Calculated properties

1. beta-Ga2O3, N-H pair (N_O–H_i), 3-coordinate O site, mean O–Ga bond length 1.87 Å, spin-only moments 1 μB (charge +1) and 0 μB (charge 0), charge +1 in a higher-lying local minimum: DD-r2SCAN (remark: one charge is never the lowest (negative U); from an extrapolated curve; such barriers missed their lab check, and real ones can be far lower) Marcus barrier for electron capture in charge state +1 1.22 eV
2. tetragonal P42/nmc ZrO2 with Sr and Nb substituting 3.12% and 6.25% of the cations, respectively, stress-free, Zr29Nb2SrO64 SQS supercell, one configuration: r2SCAN+rVV10 (remark: not checked against measurements) pseudocubic lattice parameter, shortest axis 5.087 Å, median of the three pseudocubic lattice parameters 5.107 Å, largest pseudocubic lattice parameter 5.198 Å
3. HCOOH* → HCOO* + H* on Ru(0001) at a precoverage of 1.3 COD per nm², 1.59 nm² cell, cod: 1,5-cyclooctadiene: optB88-vdW//rev-vdW-DF2 (remark: the same calculation in rev-vdW-DF2 missed its lab check on clean surfaces' barriers; the clean surface's cell may differ in width) ΔE_a,app (covered − clean), with gas-phase reference states -0.01 eV
4. TiN(111)/orthorhombic Hf0.5Zr0.5O2/TiN(111) stack with 5.6 additional O atoms per nm², added Cl atom (bonded to 3 Ti at 2.35 to 2.63 Å and 2 Hf at 2.42 to 2.56 Å; 1.5 Å into the orthorhombic Hf0.5Zr0.5O2 from the electrode's outer plane that the polarization points towards) at Cl on O's site (1.5 Å into the orthorhombic Hf0.5Zr0.5O2 from the electrode's outer plane that the polarization points towards) in a stack: PBEsol ΔSCF on r2SCAN geometries (remark: atoms' shifts narrowly missed their lab check; one small model of the interface; the oxide has a head-to-head domain wall; the oxide's binding energies are probably too high) Cl 2p3/2 core-electron binding energy (CEBE) from the Fermi level, with one-line calibration to experiment 201.71 eV
5. clean monoclinic ZrO2(-111) surface, C atom (in CF; bonded to F, and to O and Zr of the surface) of reacted CF2 (split into CF (on O and Zr) and F (on Zr)), adsorption density 0.75 nm⁻²: PBEsol ΔSCF on r2SCAN+rVV10 geometries (remark: its lab check passed, but had no case like this; other products may be lower; less sure, as electrons probably drifted into a level that the hole pulls down) C 1s binding energy (referenced to the vacuum level of the adsorbate-free surface, calibrated to one measured line) 293.31 eV
6. Mg-Hf co-doped wurtzite AlN with 8.33% Mg and 8.33% Hf on the cation sites, (0001) thin film, 0% epitaxial strain, one Al40Mg4Hf4N48 SQS supercell, lowest unconstrained path found for ferroelectric switching of 48 f.u.: DFT (r2SCAN) (remark: not checked against measurements) activation barrier for ferroelectric switching 78.2 meV per formula unit
7. ferroelectric orthorhombic HfO2, C-Mg pair (C_O–Mg_Hf), charge +4, at a 4-fold site of O, C1 symmetry, local vibrational mode: the highest of 4, mainly a stretch of O-C: RPBE at r2SCAN's lattice (remark: its lab check passed, but had no case like this) vibrational frequency in the harmonic approximation 1462 1/cm
8. amorphous In-Zn-O with In:Zn = 5:1, Zn atom (bonded to 4 O; 3.56 Å from the defect) at interstitial H (charge -1; as H on metal; nearest metals In at 1.8 Å, In at 2.2 Å, In at 2.8 Å, In at 3.0 Å and In at 3.3 Å): LAK on r2SCAN geometries (remark: such values missed their lab check; a learned potential made the glass; the structure isn't a minimum in HSE06; usually not the lowest form at this charge) ⁶⁷Zn quadrupolar coupling constant C_Q -14.9 MHz
9. rutile SnO2 (P42/mnm, no. 136), Ga-Zn pair (Ga_Sn–Zn_Sn), charge -2, spin 1/2, about Cs symmetry, nucleus: Sn with 6 O at 2.05 to 2.09 Å, 3.63 Å from the atom with the most spin: hybrid DFT (HSE06) (remark: the isotropic part lacks core polarization) Fermi contact term of the ¹¹⁹Sn hyperfine interaction 12.4 MHz, ¹¹⁹Sn dipolar hyperfine coupling T (A∥ = a_iso + 2T) -0.47 MHz
10. tetragonal SrTiO3, Cu on the Ti site (Cu_Ti), overall spin moment 0 μB when the defect charge is +1, 1 μB when it is 0: hybrid DFT (HSE06) (remark: depends on the cell's size; the host itself traps this carrier about as well; may include a distortion of the host itself) donor level (0/+) above E_v 0.62 eV, donor level (0/+) below E_c 2.73 eV
11. an intermediate of the gas-phase reaction Hf(CH3O)(MeCp)2(CH3) + HOSiH2OSiH2OH → Hf(OSiH2OSiH2OH)(CH3O)(MeCp)2 + CH4, singlet, whose only reacting bonds are the old H-O and the new H-C, off the path; path: direct proton transfer from the second OH; second reactant: a molecular model of a pair of neighbouring silanols; surface modeled: silica: ωB97X-D3(BJ) ΔS(298 K, 1 bar) relative to separated reactants -184.5 J/(mol K), additional inter-reactant Hf–O bond distance 1.99 Å, Mayer bond index of the additional Hf–O bond joining the two reactants 0.89, q_Hirshfeld (first reactant fragment) 0.38 e
12. Nb4N3 (I4/mmm), B migration by the interstitial mechanism, on the way B takes a site of N and pushes that atom out, at the highest saddle for diffusion in three dimensions, B next to 6 Nb, host N displaced off the lattice sites: DFT (r2SCAN) B Bader charge -1.10 e, Bader atomic volume of boron 10.2 Å3
13. SiO2 on (001)-oriented Si, added O atom (bonded to 1 H at 0.96 Å and 1 Si at 1.62 Å with an angle of 118°; 2.7 Å into the amorphous SiO2 from the interface) at a Si dangling bond (backed by three O) with added OH (charge 0; 2.6 Å into the amorphous SiO2 from the interface) in a stack: HSE06 ΔSCF (remark: atoms' shifts narrowly missed their lab check; one small model of the interface) O 1s core-level shift with respect to the mean binding energy in the interior of a-SiO2 without the defect 0.30 eV
14. amorphous Ga-Zn-O with Ga:Zn = 1:2, O atom (bonded to 2 Ga and 1 Zn; 2.75 Å from the defect) at an O vacancy holding one H (charge +1; as H on metal; the missing O was bonded to 2 Ga and 1 Zn; nearest metals Zn at 1.9 Å, Ga at 2.0 Å, Ga at 2.4 Å, Zn at 3.2 Å and Ga at 3.3 Å): DFT (r2SCAN) (remark: such values missed their lab check; a learned potential made the glass; the sign means little, as η is near 1) ¹⁷O quadrupolar coupling constant C_Q 5.62 MHz, electric field gradient asymmetry parameter 0.99
15. an O vacancy near the interface of amorphous La2O3 on amorphous SiO2, 4.1 Å into the amorphous La2O3 from interface 1, at a site bonded to 4 La: hybrid DFT (HSE06) (remark: one site in one model) net magnetic moment (spin only) in charge state 0 0.00 Bohr magnetons, shortest La···La separation across the vacancy, charge state 0 3.94 Å, largest Hirshfeld atomic magnetic moment, on La, in charge state 0 0.14 Bohr magnetons
16. the reaction Ir(CH2CHCH2)* → Ir(CH2CCH2)* + H* on Ir(111) precovered with 5.8 N per nm², 1.03 nm² cell: harmonic transition-state theory on RPBE//rev-vdW-DF2 (remark: the barrier may be too low, as DFT didn't follow the whole path; DFT didn't follow the whole path) log10(k_f/s⁻¹) at 200 °C 0.7, log10(k_f/s⁻¹) at 300 °C 3.0, log10(k_f/s⁻¹) at 400 °C 4.7, log10 of the reverse reaction rate per site in s⁻¹ at unit coverages and 300 °C 9.5